First-principles data

formula & system & functional & remark & standard-state Gibbs free energy change (25 °C) [kJ mol⁻¹] \\
\hline
aqueous conversion of [TiOCl3(H2O)2]⁻ (distorted octahedral, singlet) to [TiOCl3(H2O)]⁻ (square pyramidal, singlet) & H₂O(l) used to balance the equation & ωB97M-V/SMD//B3LYP-D4 with no outer waters & not checked against measurements & -2.1 \\
aqueous conversion of [MoF3(OH)2(H2O)]⁻ (distorted octahedral, triplet) to [MoOF3(H2O)2]⁻ (octahedral, singlet) & H₂O(l) used to balance the equation & LC-ωPBE-D3(BJ)/SMD//B3LYP-D4 with no outer waters & not checked against measurements & 64.0 \\
aqueous conversion of [Ge(C3H3O4)(OH)3] (tetrahedral, singlet, ligand bound by 1 carboxyl O, protonated at carboxyl O) to [Ge(C3H2O4)(OH)2(H2O)2] (octahedral, singlet, ligand bound by 2 carboxyl O) & balanced by liquid water; ligand, in any protonation state: malonate & LC-ωPBE-D3(BJ)/SMD//B3LYP-D4 with no outer waters & not checked against measurements & 29.2 \\
the aqueous conversion of [Ge(H2PO4)(OH)3(H2O)] (trigonal bipyramidal, singlet, ligand bound by 1 phosphoryl O, protonated at phosphoryl O ×2) to [Ge(H2PO4)(OH)3] (tetrahedral, singlet, ligand bound by 1 phosphoryl O, protonated at phosphoryl O ×2) & balanced by liquid water; ligand, in any protonation state: phosphate & ωB97M-V/SMD//B3LYP-D4 with 12 explicit outer waters and a learned potential's vibrations & not checked against measurements; unsure by about 10 kJ/mol & 9.0 \\
aqueous conversion of [Co(C2H7NO)(H2O)4]³⁺ (octahedral, singlet, ligand bound by 1 alcohol OH and 1 amine N, protonated at coordinated alcohol O) to [Co(C2H7NO)(H2O)5]³⁺ (octahedral, quintet, ligand bound by 1 alcohol O, protonated at amine N) & balanced by liquid water; ligand, in any protonation state: ethanolamine & PBE0-D3(BJ)/SMD//B3LYP-D4 with no outer waters & not checked against measurements & -20.6 \\
aqueous conversion of [Cu(H2O)4]⁺ (tetrahedral, singlet) to [Cu(H2O)2]⁺ (linear, singlet) & H₂O(l) used to balance the equation & PBE0-D3(BJ)/SMD//B3LYP-D4 with no outer waters & not checked against measurements & -2.3 \\
aqueous conversion of [Sn(C2H3N3)(H2O)3]²⁺ (distorted seesaw, singlet, ligand bound by 1 ring N, protonated at ring N) to [Sn(C2H3N3)(H2O)2]²⁺ (trigonal pyramidal, singlet, ligand bound by 1 ring N, protonated at ring N) & balanced by liquid water; ligand, in any protonation state: 1,2,4-triazole & PBE0-D3(BJ)/SMD//B3LYP-D4 with no outer waters & not checked against measurements & 10.7 \\
aqueous conversion of [Cu(C2H3N)(H2O)3]⁺ (distorted tetrahedral, singlet, ligand bound by 1 N) to [Cu(C2H3N)(H2O)2]⁺ (trigonal planar, singlet, ligand bound by 1 N) & balanced by liquid water; ligand, in any protonation state: acetonitrile & ωB97M-V/SMD//B3LYP-D4 with no outer waters & not checked against measurements & -5.8 \\